Relaxed structures from a DFT study of gaseous CoCp(CO)(NCMe); name: (acetonitrile)(carbonyl)(cyclopentadienyl)cobalt

They can include metastable forms and fragments. An ion may have rearranged or come apart. Learned potentials proposed many of the starting structures.

The neutral form of CoCp(CO)(NCMe) (8 C, 1 Co, 8 H, 1 N and 1 O atoms, singlet), relaxed in ωB97X-D3(BJ):
19
pbc="F F F"
Co 0.24 -0.352 -0.653
C 0.156 -1.69 0.979
C -1.152 -1.566 0.379
C -1.067 -1.994 -0.961
C 0.309 -2.32 -1.211
C 1.047 -2.201 0.014
H 0.405 -1.432 2.009
H -2.047 -1.2 0.882
H -1.877 -2.022 -1.689
H 0.712 -2.674 -2.161
H 2.106 -2.415 0.151
C 0.92 0.346 -2.094
O 1.371 0.783 -3.059
C -0.24 3.551 1.471
C -0.082 2.274 0.776
N 0.043 1.275 0.227
H -0.28 4.369 0.737
H -1.172 3.548 2.054
H 0.609 3.72 2.149

The cation of CoCp(CO)(NCMe) (8 C, 1 Co, 8 H, 1 N and 1 O atoms, charge +1, doublet), relaxed in ωB97X-D3(BJ):
19
pbc="F F F"
Co 0.342 -0.352 -0.59
C -0.048 -1.643 0.979
C -1.237 -1.583 0.155
C -0.887 -2.002 -1.13
C 0.531 -2.341 -1.114
C 1.01 -2.195 0.21
H 0.006 -1.364 2.032
H -2.213 -1.214 0.471
H -1.541 -2.044 -2.001
H 1.102 -2.715 -1.965
H 2.031 -2.373 0.548
C 0.635 0.294 -2.298
O 0.787 0.626 -3.364
C -0.136 3.581 1.583
C 0.009 2.313 0.879
N 0.123 1.317 0.325
H -0.544 4.337 0.896
H -0.817 3.451 2.436
H 0.849 3.909 1.947

The anion of CoCp(CO)(NCMe) (8 C, 1 Co, 8 H, 1 N and 1 O atoms, charge -1, doublet), relaxed in ωB97X-D3(BJ):
19
pbc="F F F"
Co -0.197 0.245 -0.681
C -0.246 -1.434 1.029
C -1.518 -1.415 0.416
C -1.349 -1.702 -0.972
C 0.037 -1.953 -1.199
C 0.726 -1.753 0.026
H -0.034 -1.204 2.075
H -2.455 -1.129 0.897
H -2.145 -1.77 -1.715
H 0.494 -2.205 -2.158
H 1.802 -1.855 0.182
C 0.639 1.047 -2.023
O 1.22 1.588 -2.878
C 0.919 2.382 1.376
C -0.167 1.745 0.572
N -1.345 1.812 0.333
H 1.692 2.778 0.699
H 0.529 3.2 2.007
H 1.399 1.623 2.014

The anion of Co(CO)(NCMe) (3 C, 1 Co, 3 H, 1 N and 1 O atoms, charge -1, singlet), relaxed in ωB97X-D3(BJ):
9
pbc="F F F"
Co 0.642 -1.479 -0.005
C 1.865 -2.082 -1.055
O 2.701 -2.452 -1.795
C -0.918 1.449 0.321
C -0.46 0.029 0.489
N -0.758 -0.893 1.242
H -1.306 1.595 -0.691
H -1.697 1.705 1.05
H -0.07 2.128 0.443
